individual aluminum adatom on the surface of monolayer 1T-ZrS2; transition-state theory on HSE06//r2SCAN+rVV10 with r2SCAN+rVV10's prefactor (remark: the same calculation in r2SCAN+rVV10 missed its lab check on barriers; the program warned about an electronic state; may depend on the cell and k-mesh; only a scale, as the barrier is under 3 kT); rate per path of hopping in the easiest direction (400 °C): 2.2e+11 s⁻¹
a single Ag adatom on bare anatase TiO2(101); transition-state theory on r2SCAN+rVV10 (remark: this method missed its lab check on barriers; a lower route may have been missed); rate per path of hopping in the easiest direction (25 °C): 0.53 s⁻¹; rate per path of hopping in the easiest direction (100 °C): 240 s⁻¹; rate per path of hopping in the easiest direction (250 °C): 260000 s⁻¹; rate per path of hopping in the easiest direction (400 °C): 1.3e+07 s⁻¹
single Co adatom on Ta(110) with Cr in a quarter of its top layer; transition-state theory on PBEsol (remark: not checked against measurements; functionals disagree on its spin; the added element's arrangement is assumed); rate per path of hopping in the easiest direction (25 °C): 5e-05 s⁻¹; rate per path of hopping in the easiest direction (100 °C): 0.11 s⁻¹; rate per path of hopping in the easiest direction (250 °C): 780 s⁻¹; rate per path of hopping in the easiest direction (400 °C): 100000 s⁻¹
one adsorbed Au atom on a (111)-oriented Ag substrate compressed by 3% along both in-plane directions; transition-state theory on PBEsol with r2SCAN+rVV10's prefactor (remark: not checked against measurements; only a scale, as the barrier is under 3 kT); rate per path of hopping in the easiest direction (25 °C): 9.6e+10 s⁻¹; rate per path of hopping in the easiest direction (100 °C): 1.6e+11 s⁻¹; rate per path of hopping in the easiest direction (250 °C): 2.7e+11 s⁻¹; rate per path of hopping in the easiest direction (400 °C): 3.7e+11 s⁻¹
a single V adatom on Au(100); transition-state theory on r2SCAN+rVV10 (remark: this method missed its lab check on barriers); rate per path of hopping in the easiest direction (25 °C): 0.012 s⁻¹; rate per path of hopping in the easiest direction (100 °C): 11 s⁻¹; rate per path of hopping in the easiest direction (250 °C): 25000 s⁻¹; rate per path of hopping in the easiest direction (400 °C): 1.8e+06 s⁻¹
a single Ag adatom on monolayer h-BN under 1.5% of biaxial tension; transition-state theory on rev-vdW-DF2 (remark: the same calculation in r2SCAN+rVV10 missed its lab check on barriers; the search for paths was incomplete; a saddle lies slightly off the traced path; the prefactor is assumed, and may be tenfold off; only a scale, as the barrier is under 3 kT); rate per path of hopping in the easiest direction (25 °C): 5.5e+12 s⁻¹; rate per path of hopping in the easiest direction (100 °C): 7.1e+12 s⁻¹; rate per path of hopping in the easiest direction (250 °C): 1e+13 s⁻¹; rate per path of hopping in the easiest direction (400 °C): 1.3e+13 s⁻¹
a single Au adatom on Si(111), with one Cl on each top Si atom; transition-state theory on HSE06//r2SCAN+rVV10 with r2SCAN+rVV10's prefactor (remark: the same calculation in r2SCAN+rVV10 missed its lab check on barriers; the adatom is metastable, as it's lower once it enters or rearranges the surface; may depend on the cell and k-mesh); rate per path of hopping in the easiest direction (25 °C): 5.7e+09 s⁻¹; rate per path of hopping in the easiest direction (100 °C): 1.5e+10 s⁻¹
single Cu adatom on single-layer WSe2 with its in-plane lattice constant expanded by 1.5% in both directions; transition-state theory on rev-vdW-DF2 with r2SCAN+rVV10's prefactor (remark: the same calculation in r2SCAN+rVV10 missed its lab check on barriers; only a scale, as the barrier is under 3 kT); rate per path of hopping in the easiest direction (400 °C): 3.4e+11 s⁻¹
a single W adatom on Cu(100) with Ag in a quarter of its top layer; transition-state theory on PBEsol with r2SCAN+rVV10's prefactor (remark: not checked against measurements; the adatom is metastable, as it's lower once it enters or rearranges the surface; the added element's arrangement is assumed); rate per path of hopping in the easiest direction (25 °C): 0.19 s⁻¹; rate per path of hopping in the easiest direction (100 °C): 87 s⁻¹; rate per path of hopping in the easiest direction (250 °C): 94000 s⁻¹; rate per path of hopping in the easiest direction (400 °C): 4.5e+06 s⁻¹
single F adatom on bare CoSi2(111), ending in a Si-Co-Si trilayer; transition-state theory on RPBE with r2SCAN+rVV10's prefactor (remark: the same calculation in r2SCAN+rVV10 missed its lab check on barriers); rate per path of hopping in the easiest direction (25 °C): 1.1e-06 s⁻¹; rate per path of hopping in the easiest direction (100 °C): 0.0060 s⁻¹; rate per path of hopping in the easiest direction (250 °C): 110 s⁻¹; rate per path of hopping in the easiest direction (400 °C): 27000 s⁻¹
Nb monomer on Ir(100); transition-state theory on r2SCAN+rVV10 (remark: this method missed its lab check on barriers); rate per path of hopping in the easiest direction (25 °C): 5.8e-10 s⁻¹; rate per path of hopping in the easiest direction (100 °C): 1.3e-05 s⁻¹; rate per path of hopping in the easiest direction (250 °C): 1.2 s⁻¹; rate per path of hopping in the easiest direction (400 °C): 680 s⁻¹
one adsorbed Ni atom on a (0001)-oriented Ti substrate compressed by 1.5% along both in-plane directions; transition-state theory on r2SCAN+rVV10 with PBEsol's prefactor (remark: not checked against measurements; only a scale, as the barrier is under 3 kT); rate per path of hopping in the easiest direction (250 °C): 2.6e+11 s⁻¹; rate per path of hopping in the easiest direction (400 °C): 4.4e+11 s⁻¹
a single Co adatom on Al(111) under 1.5% of biaxial tension; transition-state theory on RPBE (remark: not checked against measurements; a lower route may have been missed; the adatom is metastable, as it's lower once it enters or rearranges the surface; functionals disagree on its spin; the prefactor is assumed, and may be tenfold off); rate per path of hopping in the easiest direction (25 °C): 1.7e+07 s⁻¹; rate per path of hopping in the easiest direction (100 °C): 2.8e+08 s⁻¹; rate per path of hopping in the easiest direction (250 °C): 7.4e+09 s⁻¹; rate per path of hopping in the easiest direction (400 °C): 4.8e+10 s⁻¹
Au monomer on Ru(10-10); transition-state theory on RPBE with PBEsol's prefactor (remark: the same calculation in r2SCAN+rVV10 missed its lab check on barriers; the program warned about an electronic state; the slab's magnetism may be an artefact); rate per path of hopping in the easiest direction (25 °C): 2.5e+09 s⁻¹; rate per path of hopping in the easiest direction (100 °C): 1.1e+10 s⁻¹; rate per path of hopping in the easiest direction (250 °C): 5.4e+10 s⁻¹; rate per path of hopping in the easiest direction (400 °C): 1.4e+11 s⁻¹
a single Mo adatom on Co(0001) with a quarter monolayer of S; transition-state theory on RPBE (remark: not checked against measurements; the added element's arrangement is assumed; the prefactor is assumed, and may be tenfold off); rate per path of hopping in the easiest direction (25 °C): 3.3 s⁻¹; rate per path of hopping in the easiest direction (100 °C): 1200 s⁻¹
Mg monomer on Mo(100); transition-state theory on PBEsol (remark: the same calculation in r2SCAN+rVV10 missed its lab check on barriers); rate per path of hopping in the easiest direction (25 °C): 4700 s⁻¹; rate per path of hopping in the easiest direction (100 °C): 310000 s⁻¹; rate per path of hopping in the easiest direction (250 °C): 3.8e+07 s⁻¹; rate per path of hopping in the easiest direction (400 °C): 5.4e+08 s⁻¹
a single Ga adatom on Hf(0001); transition-state theory on RPBE with PBEsol's prefactor (remark: the same calculation in r2SCAN+rVV10 missed its lab check on barriers; the slab's magnetism may be an artefact); rate per path of hopping in the easiest direction (25 °C): 6.6e+08 s⁻¹; rate per path of hopping in the easiest direction (100 °C): 3.7e+09 s⁻¹; rate per path of hopping in the easiest direction (250 °C): 2.7e+10 s⁻¹; rate per path of hopping in the easiest direction (400 °C): 8.1e+10 s⁻¹
individual aluminum adatom on the surface of monolayer 1T-HfS2; transition-state theory on HSE06//r2SCAN+rVV10 with r2SCAN+rVV10's prefactor (remark: the same calculation in r2SCAN+rVV10 missed its lab check on barriers; the program warned about an electronic state; may depend on the cell and k-mesh); rate per path of hopping in the easiest direction (25 °C): 1.2e+10 s⁻¹; rate per path of hopping in the easiest direction (100 °C): 3.6e+10 s⁻¹; rate per path of hopping in the easiest direction (250 °C): 1.3e+11 s⁻¹
In adatom on bare TaC(100); transition-state theory on rev-vdW-DF2 with r2SCAN+rVV10's prefactor (remark: the same calculation in r2SCAN+rVV10 missed its lab check on barriers); rate per path of hopping in the easiest direction (25 °C): 1.2e+09 s⁻¹; rate per path of hopping in the easiest direction (100 °C): 4.4e+09 s⁻¹; rate per path of hopping in the easiest direction (250 °C): 1.9e+10 s⁻¹
single Mo adatom on W(110) with Ge in a quarter of its top layer; transition-state theory on r2SCAN+rVV10 (remark: not checked against measurements; the adatom is metastable, as it's lower once it enters or rearranges the surface; the added element's arrangement is assumed; the prefactor is assumed, and may be tenfold off); rate per path of hopping in the easiest direction (25 °C): 0.0068 s⁻¹; rate per path of hopping in the easiest direction (100 °C): 8.7 s⁻¹; rate per path of hopping in the easiest direction (250 °C): 32000 s⁻¹; rate per path of hopping in the easiest direction (400 °C): 3.3e+06 s⁻¹
a single V adatom on monolayer MoSe2; transition-state theory on r2SCAN+rVV10 (remark: this method missed its lab check on barriers); rate per path of hopping in the easiest direction (25 °C): 4100 s⁻¹; rate per path of hopping in the easiest direction (100 °C): 310000 s⁻¹; rate per path of hopping in the easiest direction (250 °C): 4.2e+07 s⁻¹; rate per path of hopping in the easiest direction (400 °C): 6.5e+08 s⁻¹
a single Hf adatom on Fe(100); transition-state theory on r2SCAN+rVV10 with RPBE's prefactor (remark: this method missed its lab check on barriers); rate per path of hopping in the easiest direction (25 °C): 100000 s⁻¹; rate per path of hopping in the easiest direction (100 °C): 2.8e+06 s⁻¹; rate per path of hopping in the easiest direction (250 °C): 1.3e+08 s⁻¹; rate per path of hopping in the easiest direction (400 °C): 1e+09 s⁻¹
one Ag adatom on the clean monoclinic ZrO2(-111) surface; transition-state theory on HSE06//r2SCAN+rVV10 with r2SCAN+rVV10's prefactor (remark: the same calculation in r2SCAN+rVV10 missed its lab check on barriers); rate per path of hopping in the easiest direction (25 °C): 2.3e+09 s⁻¹; rate per path of hopping in the easiest direction (100 °C): 9.8e+09 s⁻¹; rate per path of hopping in the easiest direction (250 °C): 5.2e+10 s⁻¹; rate per path of hopping in the easiest direction (400 °C): 1.3e+11 s⁻¹
individual palladium adatom on the surface of monolayer 1T-PtS2; transition-state theory on PBEsol with r2SCAN+rVV10's prefactor (remark: the same calculation in r2SCAN+rVV10 missed its lab check on barriers; only a scale, as the barrier is under 3 kT); rate per path of hopping in the easiest direction (250 °C): 8.7e+10 s⁻¹; rate per path of hopping in the easiest direction (400 °C): 1.5e+11 s⁻¹